DFT results

GGA-PBEsol run on monoclinic BiCuO2(010) (C2/m), 5.4-Å-thick slab finished: surface energy γ = 0.5 J m⁻²